Calculated properties

formula  theory  result
a-Ti₀.₅₀Si₀.₅₀/Si contact with Si-site B in the film (wide sample #4, site #1, neighbors 2 × Ti, 4 × Si)  r²SCAN (VASP, relaxed)  segregation energy E_seg from the bulk -1.06 eV; electron injection barrier shift 0.004 eV; dopant-induced volume change ΔV -8.62 Å^3
phosphorus incorporated in the film on the silicon site surrounded by 7 titanium and 1 silicon atoms (site 8) in sample 1 of silicon contacted with amorphous Ti₀.₅₀Si₀.₅₀  HSE06 with spin–orbit coupling  segregation energy E_seg from the bulk -1.78 eV; electron injection barrier shift 0.028 eV